DFT results

Within DFT (PBEsol), BaCaZn2Ge2 (P-3m1) is found to have a bulk elastic modulus of 42 GPa.

Within hybrid DFT (HSE06), Y4Ir3Au (P4/mmm) is found to have a bulk elastic modulus of 124 GPa.

Within DFT (PBEsol), NaFeO6I (P312) is found to have a bulk elastic modulus of 61 GPa.

Within DFT (PBEsol), Fe5Ni7 (C2/m) is found to have a bulk elastic modulus of 215 GPa.

CrNi5 (P-62m) was studied in MEAM (force field), where its bulk elastic modulus equals 186 GPa.

Within PET-OMAD-S (machine-learned potential), MgCu2In (P63/mmc) is found to have a bulk elastic modulus of 82 GPa.

ordered EuMg0.5Zn0.5Al3 (C222) was studied in DFT (PBEsol), where its bulk elastic modulus equals 60 GPa.

TiMoGe (Pnma) was studied in PET-OMat-S (machine-learned potential), where its bulk elastic modulus equals 171 GPa.